{"formula": "Rb2NaBO3", "sg": "C2", "xc": "r²SCAN shifted to the HSE06 gap", "lowest photon energy with direct absorption coefficient α_dir ≥ 1 μm⁻¹ [eV]": 5.39, "calculated onset–gap separation (E_onset − E_gap) [eV]": 1.00, "lowest photon energy with direct absorption coefficient α_dir ≥ 10 μm⁻¹ [eV]": 6.31, "coefficient of direct absorption for 589 nm light [per μm]": 0.00, "theoretical maximum power conversion efficiency of a 0.5 μm thick solar cell from direct absorption [%]": 0.0}
{"formula": "monoclinic C12H8CuN10", "sg": "P21/c, No. 14", "xc": "r²SCAN+rVV10 shifted to the HSE06 gap", "lowest photon energy with direct absorption coefficient α_dir ≥ 1 μm⁻¹ [eV]": 4.44, "calculated onset–gap separation (E_onset − E_gap) [eV]": 0.44, "lowest photon energy with direct absorption coefficient α_dir ≥ 10 μm⁻¹ [eV]": 5.22, "coefficient of direct absorption for 589 nm light [per μm]": 0.00, "theoretical maximum power conversion efficiency of a 0.5 μm thick solar cell from direct absorption [%]": 0.0}
{"formula": "CuNiP2O7", "sg": "C2", "xc": "r²SCAN+U shifted to the HSE06 gap", "lowest photon energy with direct absorption coefficient α_dir ≥ 1 μm⁻¹ [eV]": 3.51, "calculated onset–gap separation (E_onset − E_gap) [eV]": 0.01, "lowest photon energy with direct absorption coefficient α_dir ≥ 10 μm⁻¹ [eV]": 3.64, "coefficient of direct absorption for 589 nm light [per μm]": 0.00, "theoretical maximum power conversion efficiency of a 0.5 μm thick solar cell from direct absorption [%]": 1.2}
{"formula": "orthorhombic V2PaGaO8", "sg": "Cmmm, No. 65", "xc": "r²SCAN shifted to the HSE06 gap", "lowest photon energy with direct absorption coefficient α_dir ≥ 1 μm⁻¹ [eV]": 3.21, "calculated onset–gap separation (E_onset − E_gap) [eV]": 0.22, "lowest photon energy with direct absorption coefficient α_dir ≥ 10 μm⁻¹ [eV]": 3.27, "coefficient of direct absorption for 589 nm light [per μm]": 0.00, "theoretical maximum power conversion efficiency of a 0.5 μm thick solar cell from direct absorption [%]": 2.6}
{"formula": "orthorhombic indium(III) fluoride (InF3)", "sg": "Cmcm, No. 63", "xc": "r²SCAN shifted to the HSE06 gap", "lowest photon energy with direct absorption coefficient α_dir ≥ 1 μm⁻¹ [eV]": 6.90, "calculated onset–gap separation (E_onset − E_gap) [eV]": 0.43, "lowest photon energy with direct absorption coefficient α_dir ≥ 10 μm⁻¹ [eV]": 7.30, "coefficient of direct absorption for 589 nm light [per μm]": 0.00, "theoretical maximum power conversion efficiency of a 0.5 μm thick solar cell from direct absorption [%]": 0.0}
{"formula": "orthorhombic AgHBr", "sg": "Fmmm, No. 69", "xc": "r²SCAN+rVV10 shifted to the HSE06 gap", "lowest photon energy with direct absorption coefficient α_dir ≥ 1 μm⁻¹ [eV]": 3.33, "calculated onset–gap separation (E_onset − E_gap) [eV]": 0.14, "lowest photon energy with direct absorption coefficient α_dir ≥ 10 μm⁻¹ [eV]": 3.65, "coefficient of direct absorption for 589 nm light [per μm]": 0.00, "theoretical maximum power conversion efficiency of a 0.5 μm thick solar cell from direct absorption [%]": 2.0}
{"formula": "monoclinic WCaSr2O6", "sg": "C2/m, No. 12", "xc": "r²SCAN shifted to the HSE06 gap", "lowest photon energy with direct absorption coefficient α_dir ≥ 1 μm⁻¹ [eV]": 4.87, "calculated onset–gap separation (E_onset − E_gap) [eV]": 0.33, "lowest photon energy with direct absorption coefficient α_dir ≥ 10 μm⁻¹ [eV]": 5.04, "coefficient of direct absorption for 589 nm light [per μm]": 0.00, "theoretical maximum power conversion efficiency of a 0.5 μm thick solar cell from direct absorption [%]": 0.0}
{"formula": "CsReOF6", "sg": "P21/c", "xc": "r²SCAN shifted to the HSE06 gap", "lowest photon energy with direct absorption coefficient α_dir ≥ 1 μm⁻¹ [eV]": 5.17, "calculated onset–gap separation (E_onset − E_gap) [eV]": 0.01, "lowest photon energy with direct absorption coefficient α_dir ≥ 10 μm⁻¹ [eV]": 6.00, "coefficient of direct absorption for 589 nm light [per μm]": 0.00, "theoretical maximum power conversion efficiency of a 0.5 μm thick solar cell from direct absorption [%]": 0.0}